DFT results

| Formula | Theory | Density of states within about 0.2 eV of the Fermi level [states/eV per atom] |
|---|---|---|
| AlB2-type zirconium diboride | optB88-vdW | 0.104 |